The C–Pt complex (Cᵢ–Pt_Si) in diamond cubic Si was studied in HSE06 (remark: Pt_Si–C_i(0) can rearrange into a lower defect; the host may rearrange around Pt_Si–C_i(0); Pt_Si–C_i can rearrange into a lower defect), where its binding energy of the complex ((Pt_Si-Cᵢ)⁰ from Pt_Si⁰ + Cᵢ⁰, energy cost of separating the pair) equals 1.63 eV. The Ti–Mg complex (TiHf–MgHf) in monoclinic ordered Hf₀.₅Zr₀.₅O₂ (#7) (ordered alloy structure) was studied in PBE0 (remark: the host may rearrange around Mg_Hf(0)), where its binding energy of the complex ((Mg_Hf-Ti_Hf)⁰ from Mg_Hf⁰ + Ti_Hf⁰, energy cost of separating the pair) equals 0.38 eV. Within PBE0, Si on Zr's site next to a vacancy of Zr in monoclinic ZrO2 (P21/c) (remark: Si_Zr–v_Zr(-4) may not be converged; v_Zr can rearrange into a lower defect) is found to have a binding energy of the complex ((Si_Zr-V_Zr)⁴⁻ from Si_Zr⁰ + V_Zr⁴⁻, energy cost of separating the pair) of 2.14 eV. The O–F complex (Oᵢ–F_O) in orthorhombic HfO₂ (#29) was studied in PBE0 (remark: the host may rearrange around F_O–O_i(-3)), where its binding energy of the complex ((F_O-Oᵢ)³⁻ from F_O⁻ + Oᵢ²⁻, energy cost of separating the pair) equals 1.16 eV. Within r2SCAN, the F–Al complex (FC–AlSi) in 4H-SiC (#186) is found to have a binding energy of the complex ((Al_Si-F_C)²⁺ from Al_Si⁻ + F_C³⁺, energy cost of separating the pair) of 2.16 eV and a binding energy of the complex ((Al_Si-F_C)⁰ from Al_Si⁻ + F_C⁺, energy cost of separating the pair) of 1.45 eV. Within HSE06, Cl on O's site next to a vacancy of O in alpha-Al2O3 (R-3c) is found to have a binding energy of the complex (EF at the VBM, energy cost of separating the pair) of -0.35 eV, a binding energy of the complex (EF at midgap, energy cost of separating the pair) of 0.29 eV and a binding energy of the complex (neutral pair from neutral constituents, energy cost of separating the pair) of 1.76 eV. Within r2SCAN, Al on Ga's site next to interstitial Ga in wurtzite GaN (P63mc) (remark: Al_Ga–Ga_i(+3) has rearranged away from the named sites) is found to have a binding energy of the complex ((Al_Ga-Gaᵢ)³⁺ from Al_Ga⁰ + Gaᵢ³⁺, energy cost of separating the pair) of 0.45 eV. The N–Hf complex (NO–HfGa) in monoclinic Ga₂O₃ was studied in HSE06, where its binding energy of the complex ((Hf_Ga-N_O)³⁺ from Hf_Ga⁺ + N_O²⁺, energy cost of separating the pair) equals -0.93 eV, its binding energy of the complex ((Hf_Ga-N_O)²⁺ from Hf_Ga⁺ + N_O⁺, energy cost of separating the pair) equals -0.63 eV, its binding energy of the complex ((Hf_Ga-N_O)⁺ from Hf_Ga⁺ + N_O⁰, energy cost of separating the pair) equals -0.36 eV and its binding energy of the complex ((Hf_Ga-N_O)⁰ from Hf_Ga⁺ + N_O⁻, energy cost of separating the pair) equals 0.42 eV. C on O's site next to N on O's site in alpha-quartz SiO2 (P3221) was studied in PBE0 (remark: C_O–N_O(+3) may not be converged; the host may rearrange around C_O–N_O(+3)), where its binding energy of the complex ((C_O-N_O)³⁺ from C_O²⁺ + N_O⁺, energy cost of separating the pair) equals 3.11 eV. Within PBE0, the Zr–Ge complex (ZrLa–GeLa) in hexagonal La₂O₃ (remark: Ge_La–Zr_La(0) has rearranged away from the named sites; the host may rearrange around Ge_La–Zr_La(0)) is found to have a binding energy of the complex ((Ge_La-Zr_La)⁰ from Ge_La⁻ + Zr_La⁺, energy cost of separating the pair) of 0.54 eV.